HSE06 hybrid DFT run on NbZrHf₂N₄ [R3̄m, No. 166], (112̄0)-oriented surface, d_slab = 7.9 Å finished: density of states within about 0.2 eV of the Fermi level = 0.370 states/eV per atom
rev-vdW-DF2 run on TaAlSi [P3212], (0001) surface, 11.2 Å film (remark: doubtful: it includes the strain energy of another functional's geometry) finished: surface energy = 2.2 J/m2
rVV10 run on Sn₃Ge₅Se₅Te₃ [Pm, No. 6], neutral point defect Vac_Sn (next to 3 Se), 32-site supercell, all Δμ = 0 relative to the elemental phases finished: formation energy = 1.9 eV
DFT-LDA run on Al₉PtMo₂ [R3, No. 146] finished: density of states within about 0.4 eV of the Fermi level = 0.404 states/eV per atom